Calculated properties

Formula & Case & Theory & Remark & Result \\
\hline
clean W(100) surface & one impact of a neutral 25 eV He atom, incident along the normal, on a line that passes 0.53 Å from W at the top and 1.73 Å from W 1.5 Å below the top, slab at 0 K, depths below the host's highest atom, negative above it & r²SCAN molecular dynamics & one trajectory, not a mean & kinetic energy of the target slab 13.1 fs into the simulation 1.23 eV; kinetic energy of the target slab 17.1 fs into the simulation 1.22 eV; kinetic energy of the target slab 20.9 fs into the simulation 1.16 eV; kinetic energy of the target slab 24.8 fs into the simulation 1.08 eV; kinetic energy of the target slab 28.6 fs into the simulation 0.98 eV; kinetic energy of the target slab 69.1 fs into the simulation 0.45 eV \\
clean Pt(111) surface & one impact of a neutral 14.3 eV Xe atom, incident at 45° from the normal, on a line that passes 1.31 Å from Pt at the top and 1.61 Å from Pt at the top, slab at 0 K, depths below the host's highest atom, negative above it & r²SCAN molecular dynamics & one trajectory, not a mean & kinetic energy of the target slab 1.3 fs into the simulation 0.00 eV; kinetic energy of the target slab 16.5 fs into the simulation 0.00 eV; kinetic energy of the target slab 30.6 fs into the simulation 0.00 eV; kinetic energy of the target slab 44.7 fs into the simulation 0.00 eV; kinetic energy of the target slab 59 fs into the simulation 0.01 eV; kinetic energy of the target slab 73.9 fs into the simulation 0.12 eV \\
initially clean buckled-dimer Si(100)-p(2×2) with 13.5 F atoms added per nm² & one impact of a neutral 25 eV Ar atom, incident along the normal, aimed at a point 0.1 Å from the middle of the widest gap between the top atoms, on a line that passes 1.44 Å from F 0.5 Å below the top and 0.89 Å from Si 3.5 Å below the top, slab at 0 K, depths below the host's highest atom, negative above it & r²SCAN molecular dynamics & one trajectory, not a mean & kinetic energy of the target slab 1.2 fs into the simulation 0.00 eV; kinetic energy of the target slab 7.1 fs into the simulation 0.00 eV; kinetic energy of the target slab 13 fs into the simulation 0.00 eV; kinetic energy of the target slab 19 fs into the simulation 0.04 eV; kinetic energy of the target slab 25.2 fs into the simulation 0.78 eV; kinetic energy of the target slab 31.9 fs into the simulation 2.89 eV \\